First-principles data

Within r²SCAN, the Ga_Hf-La_Hf associate in HZO (space group Pc) (polar orthorhombic phase, Hf and Zr in alternate (001) planes, charge -2, atom: O with 2 Zr at 2.02 to 2.21 Å and 1 Hf at 2.06 Å, 2.9 Å from the defect) is found to have a net Bader charge on O in the ground state of -1.30 e and a defect-induced change in the Bader charge on oxygen of 0.05 e.
Within r²SCAN, the Lu_Hf-S_O associate in monoclinic hafnium oxide (space group P2₁/c) (+1 charge state, on the oxygen site with 3 hafnium neighbors between 2.04 and 2.14 Å) is found to have a q_Bader(O) for one atom 3.2 Å from the defect center (higher of 2 distinct values at this distance) of -1.31 e, a Bader effective charge of an individual O atom at a distance of 3.3 Å from the defect center of -1.31 e, a Bader effective charge of an individual Hf atom at a distance of 3.4 Å from the defect center of 2.62 e, a Bader effective charge of an individual O atom at a distance of 3.4 Å from the defect center of -1.28 e, a Bader effective charge of an individual O atom at a distance of 3.7 Å from the defect center of -1.35 e and a Bader effective charge of an individual O atom at a distance of 3.8 Å from the defect center of -1.29 e.
An added O atom (bonded to 3 W at 1.99 to 2.13 Å; 1.2 Å outside the electrode's outer plane) at interstitial O (1.2 Å outside the electrode's outer plane) in a stack of amorphous SiO2 between W(110) electrodes with 1.8 more O per nm² was studied in r²SCAN (remark: one small model of the interface; the stack has a lower, rebuilt form), where its ground-state net Bader charge on the oxygen atom equals -1.17 e.
Within r2SCAN on r2SCAN+rVV10 geometries, a surface O atom (bonded to O and 4 La; 2.3 Å below the adsorbate-free surface's top heavy atom) beside reacted XeF2 (split into Xe (on La) and 2 × F (on La)) on clean hexagonal La₂O₃(0001) (θ = 0.83 nm⁻²) (remark: other products may be lower; a little less sure, as it converged slowly) is found to have a Q_Bader of O (final state, incl. core-hole charge) of -0.43 e.
The C_O-Y_Zr associate in monoclinic zirconia (space group P2₁/c) (+3 charge state, on the oxygen site with 3 zirconium neighbors between 2.05 and 2.16 Å) was studied in r²SCAN, where its Bader effective charge of an individual O atom at a distance of 1.5 Å from the defect center equals -1.32 e, its Bader effective charge of an individual O atom at a distance of 2.0 Å from the defect center equals -1.38 e, its Bader effective charge of an individual O atom at a distance of 2.4 Å from the defect center equals -1.33 e, its Bader effective charge of an individual Zr atom at a distance of 2.5 Å from the defect center equals 2.61 e, its Bader effective charge of an individual O atom at a distance of 2.9 Å from the defect center equals -1.31 e and its Bader effective charge of an individual Zr atom at a distance of 3.0 Å from the defect center equals 2.60 e.
Within r²SCAN, the Al_Si-Hᵢ associate in zirconium silicate (space group I4₁/amd) (charge 0, atom: O with 1 Al at 1.71 Å and 2 Zr at 2.04 to 2.21 Å, 1.7 Å from the defect) is found to have a net Bader charge on O in the ground state of -1.43 e and a defect-induced change in the Bader charge on oxygen of 0.05 e.
Zr on Y's site next to a vacancy of O in cubic Y2O3 (space group Ia-3) (charge +1, on the Y site with 6 O at 2.25 to 2.33 Å, atom: O with 1 Zr at 2.08 Å and 3 Y at 2.33 to 2.39 Å, 2.1 Å from the defect) was studied in r²SCAN, where its net Bader charge on O in the ground state equals -1.45 e and its defect-induced change in the Bader charge on oxygen equals 0.02 e.
Within r2SCAN on r2SCAN+rVV10 geometries, an O atom (bonded to C and Si; one of 3 alike) of intact adsorbed Si(OEt)4 on dried amorphous SiO2, with strained, exposed Si and 1.4 free OH per nm² (coverage 0.69 per nm²) (remark: one small patch, and a learned potential made the glass; the surface is metastable, as it has a lower form; at best metastable, as a reacted form is lower) is found to have a net Bader charge of the oxygen atom in the ground state of -1.39 e, a Q_Bader of O (final state, incl. core-hole charge) of -0.78 e, a change in adsorbate Bader electron population from the ground state to the core-hole state (overestimates electron transfer) of 0.07 and a highest minus lowest initial-state O 1s core-level shift (CLS) among like atoms of 0.23 eV.
Within r²SCAN, the Y_Al-Y_Al associate in alpha-alumina (space group R3̄c) (net charge 0 e) is found to have a Bader effective charge of an individual O atom at a distance of 3.3 Å from the defect center of -1.60 e, a Bader effective charge of an individual O atom at a distance of 3.5 Å from the defect center of -1.63 e, a Bader effective charge of an individual O atom at a distance of 3.6 Å from the defect center of -1.60 e, a Bader effective charge of an individual O atom at a distance of 3.7 Å from the defect center of -1.68 e, a Bader effective charge of an individual O atom at a distance of 4.0 Å from the defect center of -1.63 e and a Bader effective charge of an individual Al atom at a distance of 4.2 Å from the defect center of 2.51 e.
The F_O-Ga_Ge associate in rutile germanium dioxide (space group P4₂/mnm) (net charge 0 e) was studied in r²SCAN, where its mean Bader charge per atom for 2 O atoms lying 3.5 Å from the defect center equals -1.28 e, its Bader effective charge of an individual O atom at a distance of 3.6 Å from the defect center equals -1.28 e, its Bader effective charge of an individual Ge atom at a distance of 3.6 Å from the defect center equals 2.59 e and its Bader effective charge of an individual O atom at a distance of 4.6 Å from the defect center equals -1.30 e.
an additional O atom in a-Ta₅₀Si₂₀N₃₀ (strongest binding site in one cell, Ta neighbor distances 2.14/2.17/2.18/2.19 Å) was studied in r²SCAN (remark: a most stable site has a host atom moved to another place, and a lower one may have been missed; a learned potential made the glass), where its AIM charge of O equals -1.35 e, its approximate volume change per added O atom equals 0.4 Å³ and its max. displacement u_max of the host atoms (reached by N) equals 3.99 Å.
Within r2SCAN on r2SCAN+rVV10 geometries, an O atom (bonded to C, and to 2 Co of the surface) of intact adsorbed tricarbonyl(1,3-cyclohexadiene)ruthenium on clean Co(0001) surface (θ = 1.19 nm⁻²) is found to have a net Bader charge of the oxygen atom in the ground state of -1.18 e, a Q_Bader of O (final state, incl. core-hole charge) of -0.79 e and a change in adsorbate Bader electron population from the ground state to the core-hole state (overestimates electron transfer) of 0.85.